First-principles data

[r²SCAN+rVV10] CdHg2Se2S [Cmc21]: bulk modulus = 56 GPa
[r2SCAN] Cr3B2 (chromium boride) [P4/mbm]: bulk modulus = 252 GPa